Simulation summary

ScHf₆N₈ [Fm3̄m, #225], (100) surface plane by the study of adsorption in HSE06+D4 (starting from r2SCAN's structures) → H adsorption energy (HSE06+D4) -0.69 eV
Hf₃NbSi₄As₄ [C2/m, #12], (001) surface plane by the study of adsorption in HSE06+D4 (starting from r2SCAN's structures) → H adsorption energy (HSE06+D4) -0.45 eV, ΔE_ads(OH) at the HSE06-D4 level 0.12 eV, hydrogen adsorption energy minus OH adsorption energy from HSE06 with the D4 dispersion correction -0.57 eV